Task: estimate the r2SCAN meta-GGA result for Ca3SeO6 (No. 148) (calculated at 300 K).
Answer: median free path (heat carriers) 52 nm, median speed (heat carriers) 3.5 km/s and median lifetime (heat carriers) 13 ps

Q: What does r2SCAN meta-GGA give for CsZn4(BO3)3 (No. 13) (calculated at 600 K)?
A: The median free path (heat carriers) is 8.6 nm, the median speed (heat carriers) is 2.0 km/s and the median lifetime (heat carriers) is 3.6 ps.